Calculations on Ta(Nb)^{×} in TaNb4Si3 [C2/c, No. 15] (32-atom simulation cell, with respect to the elemental phases) with vdW-DF-cx (remark: doubtful: it includes the strain energy of another functional's geometry) yield a defect formation enthalpy ΔHf of 0.1 eV.
With SevenNet-l3i5 (machine-learned potential), we obtain for As substituting for N (next to 3 Sc and 3 Zr) in Sc3Zr5N8 [R-3m] (1 in 16) an energy of substitution of 3.6 eV.
With HSE06, we obtain for Ca5MnP4 [Cm, No. 8] (remark: not the ground state) a computed largest eigenvalue gap in the neighborhood of the Fermi level of 1.516 eV, a computed electronic gap between occupied and empty levels of 1.516 eV and a maximum site-projected spin moment of 4.386 Bohr magnetons.
With HSE06, we obtain for the (110) facet of Mn4FePtNi4 [P4mm, No. 99] (4.1 Å thick layer) a net magnetization of 2.4 Bohr magnetons per atom.